Computed values

When WCu12 [Im-3] is calculated with optB88-vdW (remark: doubtful: it includes the strain energy of another functional's geometry), the E_f is 0.29 eV/atom.